Computed values

Crystal	Space group	Case	Functional	Dilatation ΔV/V [%]
Gd2Au2GaP	P-6m2	at 2 GPa	GGA-PBEsol	-2.121
Ca2BiTaO6	I4/m	at 2 GPa	LDA	-1.307
TiSnS4	P-3m1	at 1 GPa	PBE+D3(BJ)	-2.558
WHfTe4	P3m1	6 GPa	rev-vdW-DF2	-11.38
ScAgC2	P4/nmm	at 4 GPa	GGA-PBE	-3.069
PbHgSSe	R3m	1 GPa	GGA-PBEsol	-1.494
SrHfP2	R-3m	2 GPa	GGA-PBEsol	-2.263
MnCo3Ni	R3m	2 GPa	GGA-PBEsol	-0.829
KLaSn2O6	P4/mmm	7.5 GPa	GGA-PBE	-4.601
RuCoSi4	P4/mmm	4 GPa	GGA-PBE	-2.220
Bi2SbS3	P-3m1	1 GPa	LDA	-1.497
HfSn3Se8	P-4m2	8 GPa	PBE+D3(BJ)	-11.59
ZrSnS4	P-4m2	at 4 GPa	GGA-PBEsol	-4.536
Ru4GeSi	P-6m2	at 2 GPa	GGA-PBEsol	-0.758
Ge2SiC	P3m1	at 1.5 GPa	rev-vdW-DF2	-2.567
ordered Ge0.5Sn0.5N	R-3m	7.5 GPa	r²SCAN	-4.265
ZnNb2Se6	P4_2/mnm	6 GPa	GGA-PBE	-7.078
PbSi2C3	P3m1	at 1.5 GPa	GGA-PBEsol	-0.873
WS3 (tungsten(VI) sulfide)	P4/ncc	3 GPa	GGA-PBEsol	-13.43
MgSnSTe	P4/mmm	0.5 GPa	GGA-PBE	-0.990
Ni2PtCuAl2	P-4m2	at 20 GPa	GGA-PBEsol	-10.94
T′-praseodymium cuprate	-	5 GPa	GGA-PBE	-3.322
BaCuTiO4	I4mm	6 GPa	GGA-PBEsol	-3.655
Sr3Mo2O9	R-3c	1.5 GPa	LDA	-1.440